{"formula": "Zr₂WN₂", "sg": "#129", "xc": "r2SCAN meta-GGA", "net moment [μB/atom]": 0.00}
{"formula": "La₂Se₃O₁₀", "sg": "#15", "case": "temperature: 300", "xc": "Boltzmann equation in PET-MAD, on a structure that the potential relaxed and DFT didn't", "mean lattice thermal conductivity at 300 K by the Boltzmann equation in a learned potential [W/(m K)]": 0.92, "lattice thermal conductivity in its best direction at 300 K by the Boltzmann equation in a learned potential [W/(m K)]": 1.12, "lattice thermal conductivity in its worst direction at 300 K by the Boltzmann equation in a learned potential [W/(m K)]": 0.66, "ratio of the best direction's lattice thermal conductivity to the worst's at 300 K by the Boltzmann equation in a learned potential": 1.70, "mean lattice thermal conductivity with one isotope of each element at 300 K by the Boltzmann equation in a learned potential [W/(m K)]": 0.93, "mean width of the phonons, as a share of their frequency, at 300 K by the Boltzmann equation in a learned potential [%]": 4.68}
{"formula": "LiPd", "sg": "P-6m2", "xc": "r2SCAN meta-GGA", "net moment [μB/atom]": 0.00}
{"formula": "Ta2Ge", "sg": "P-62m", "xc": "r2SCAN meta-GGA", "volume [Å³/atom]": 16.8}
{"formula": "Sr3PbO4", "sg": "R3m", "xc": "r2SCAN meta-GGA", "calculated band gap [eV]": 2.37}
{"formula": "MgMnTeO₆", "sg": "#149", "xc": "Boltzmann equation in r²SCAN", "remark": "without scattering by spins", "ratio of the best direction's lattice thermal conductivity to the worst's at 300 K by the Boltzmann equation in r2SCAN": 2.46, "lattice thermal conductivity in its worst direction at 300 K by the Boltzmann equation in r2SCAN [W/(m K)]": 6.65, "mean lattice thermal conductivity in r2SCAN at 300 K [W/(m K)]": 13.1}
{"formula": "MgAl2As2", "sg": "R-3m", "xc": "r2SCAN meta-GGA", "shear modulus [GPa]": 41, "Young's modulus [GPa]": 103}
{"formula": "In₄SnTe₄", "sg": "#82", "xc": "HSE06 hybrid DFT", "calculated band gap [eV]": 1.27}
{"formula": "ScHfOsIr", "sg": "F-43m", "xc": "r2SCAN meta-GGA", "energy of formation [eV/atom]": -0.91}
{"formula": "Mo₂Ru", "sg": "#139", "xc": "r2SCAN meta-GGA", "remark": "the magnetic order is undecided", "net moment [μB/atom]": 0.00}
{"formula": "MoO₃", "sg": "#157", "xc": "G0W0 with the Bethe-Salpeter equation (from r²SCAN)", "energy of the lowest direct exciton by G0W0 and the Bethe-Salpeter equation [eV]": 3.52, "calculated binding energy of the exciton that the optical gap counts [eV]": 0.71}
{"formula": "Ba₂CuO₃", "sg": "#12", "xc": "r²SCAN+U with independent particles and r²SCAN+U's gap, at long wavelengths", "long-wave birefringence by independent particles": 2.437, "long-wave refractive index by independent particles": 3.19}
{"formula": "Ta3Re", "sg": "P4/mmm", "xc": "r2SCAN meta-GGA", "calculated band gap [eV]": 0.00}
{"formula": "stannite-type Cu₂HgSiTe₄", "case": "temperature: 300", "xc": "Boltzmann equation in PET-MAD, on a structure that the potential relaxed and DFT didn't", "mean lattice thermal conductivity at 300 K by the Boltzmann equation in a learned potential [W/(m K)]": 2.96, "lattice thermal conductivity in its best direction at 300 K by the Boltzmann equation in a learned potential [W/(m K)]": 3.06, "lattice thermal conductivity in its worst direction at 300 K by the Boltzmann equation in a learned potential [W/(m K)]": 2.77, "ratio of the best direction's lattice thermal conductivity to the worst's at 300 K by the Boltzmann equation in a learned potential": 1.11, "mean lattice thermal conductivity with one isotope of each element at 300 K by the Boltzmann equation in a learned potential [W/(m K)]": 2.99, "mean width of the phonons, as a share of their frequency, at 300 K by the Boltzmann equation in a learned potential [%]": 1.84}
{"formula": "MgAl₂SnP₄", "sg": "#82", "case": "temperature: 300, grain: 20, mass of: Sn, mass: 27.0", "xc": "Boltzmann equation in r²SCAN, with Sn's mass set to 27", "mean lattice thermal conductivity in grains of 20 nm at 300 K by the Boltzmann equation in r2SCAN, with one element's mass changed [W/(m K)]": 7.24}
{"formula": "GaVO₄", "sg": "#13", "xc": "Meep, on r²SCAN+U with the gap of HSE06", "wire-grid extinction ratio at 248 nm [dB]": 27.6, "wire-grid transmittance at 248 nm [%]": 45}
{"formula": "Lu2MgO4", "sg": "Fd-3m", "xc": "r2SCAN meta-GGA", "energy of formation [eV/atom]": -3.47}
{"formula": "Ti₃VRu", "sg": "#160", "xc": "r2SCAN meta-GGA", "shear modulus [GPa]": 75, "Young's modulus [GPa]": 193}
{"formula": "TiNb₂Cu", "sg": "#129", "case": "(112) surface", "xc": "r2SCAN meta-GGA", "work function [eV]": 4.25}
{"formula": "CoGaAl₂", "sg": "#63", "xc": "r2SCAN meta-GGA", "energy of formation [eV/atom]": -0.23}
{"formula": "Ba2VWO6", "sg": "Fm-3m", "case": "temperature: 300", "xc": "r²SCAN+U", "remark": "without scattering by spins", "lattice thermal conductivity in its best direction at 300 K by the Boltzmann equation in r2SCAN+U [W/(m K)]": 9.02, "mean lattice thermal conductivity with one isotope of each element at 300 K by the Boltzmann equation in r2SCAN+U [W/(m K)]": 9.12, "lattice thermal conductivity along a at 300 K by the Boltzmann equation in r2SCAN+U [W/(m K)]": 9.02, "lattice thermal conductivity along b at 300 K by the Boltzmann equation in r2SCAN+U [W/(m K)]": 9.02, "lattice thermal conductivity along c at 300 K by the Boltzmann equation in r2SCAN+U [W/(m K)]": 9.02}
{"formula": "Au₂In₃", "sg": "#164", "xc": "r2SCAN meta-GGA", "logarithmic mean energy of the phonons that couple in r2SCAN [meV]": 4.4, "London penetration depth without defects [nm]": 35, "coherence length without defects in r2SCAN [nm]": 553, "spread of the superconducting gap over the Fermi surface in r2SCAN [%]": 29, "product of λ and the phonons' mean square energy in r2SCAN [meV²]": 43}
{"formula": "VRu₃", "sg": "#221", "xc": "DFT (PBEsol)", "net moment [μB/atom]": 0.00}
{"formula": "Ca3Zn3Sb4", "sg": "I-43d", "case": "temperature: 300, bands: hse06, carriers: electrons, doping: 19", "xc": "strained cells' stresses (r²SCAN)", "longitudinal modulus, as AMSET was given it [GPa]": 93}